| compound | space group | system | method | result | measured |
|---|---|---|---|---|---|
| Sn3Te2Se | Cm, No. 8 | - | r2SCAN+rVV10 | formation energy per atom -0.33 eV atom⁻¹ | - |
| ordered W0.5Mo0.5O3 | C2, No. 5 | - | r2SCAN+U | net magnetization 0.00 Bohr magnetons per atom | - |
| GaNbO4 | C2/m, No. 12 | (001) face | r2SCAN+rVV10 | surface energy σ 0.91 J/m^2 | - |
| ZnBe15O16 | R3m, No. 160 | - | DFT-HSE06 | computed band-gap energy 3.71 eV | - |
| Ga2GeO5 | Imm2, No. 44 | - | DFT-r2SCAN | crystal density 5.68 g/cc; energy above the lowest-energy combination of other phases 39 meV atom⁻¹; cohesive energy of the solid 4.88 eV atom⁻¹ | Ga2GeO5 (Pnnm): density 4.98 g/cm³ |
| Hf2TaBe2Ge2 | Immm, No. 71 | - | DFT-r2SCAN | shear modulus μ 117 GPa; Young's modulus E 282 GPa | - |
| PbSnGe2Te4 | R3m, No. 160 | temperature: 300 | Boltzmann equation in PET-MAD, on a structure that the potential relaxed and DFT didn't | Tr(κ_L)/3 at 300 K (BTE, ML interatomic potential) 1.04 W m-1 K-1; lattice thermal conductivity (LTC) along the highest-LTC direction, MLFF-based BTE, 300 K 1.21 W m-1 K-1; lowest directional lattice thermal conductivity at 300 K from the Boltzmann transport equation with a machine-learning interatomic potential 0.70 W m-1 K-1; highest-to-lowest directional ratio of lattice thermal conductivity κ_l at 300 K obtained by solving the BTE with a machine learning potential (MLP) 1.72; MLIP-BTE average κ_lat at 300 K with no isotope scattering 1.05 W m-1 K-1; mean relative phonon linewidth at 300 K (BTE, machine-learning potential) 3.61 % | - |
| Pt2Te3 | P63/mmc, No. 194 | - | r2SCAN+D4 | net magnetization 0.00 Bohr magnetons per atom | - |